| crystal | theory | remark | reaction energy at infinite separation of the adsorbed species [eV] |
|---|---|---|---|
| reaction Ir(cyclo[CH2CH2CHCHCH2CHCHCH])(EtCp)* → Ir(EtCp)* + cyclo[CH2CH2CHCHCH2CHCHCH]* on Al/Ir-terminated IrAl(110) | optB88-vdW//rev-vdW-DF2 | this method puts whole depositions too far uphill | -0.37 |